DFT results

CdHgZn3Te5 in Cm, (010) surface, 8.8 Å film / HSE06 hybrid DFT / theoretical E_gap 2.19 eV
GaZnFe4 in C2/m, monoclinic / HSE06 hybrid DFT / theoretical E_gap 0.00 eV
AuCs5Br4 (100) surface in I4/mmm, tetragonal, film thickness 10.2 Å / HSE12 / theoretical E_gap 3.40 eV
AgYbGe in P-62m, hexagonal / DFT (PBEsol) / theoretical E_gap 0.00 eV; vs lab value: band gap = 0 eV (ZrNiAl type, a metal, no gap)
AlIr2NbCa in I-4m2, tetragonal / HSE06 hybrid DFT / theoretical E_gap 0.00 eV
BiSn3Cu2Au2 in P3m1, trigonal / HSE06 hybrid DFT / theoretical E_gap 0.00 eV
InCu2Mg, (110)-oriented film, thickness ≈ 11 Å, Zn substituted for the outermost Cu / r2SCAN meta-GGA / theoretical E_gap 0.00 eV
NbW6Al in C2/m / r²SCAN+SOC / theoretical E_gap 0.00 eV
Ag3W5 (010) surface in Immm, orthorhombic, film thickness 11.3 Å / HSE06 hybrid DFT / theoretical E_gap 0.00 eV
Ca3MgS2O2 in Cmmm / vdW-DF-cx / theoretical E_gap 2.37 eV
Zn2Mg3CdTe6 in Cm, monoclinic / DFT (PBEsol) / theoretical E_gap 1.52 eV
Hf3Au2CuAl3 in P-62m / HSE06 hybrid DFT / theoretical E_gap 0.00 eV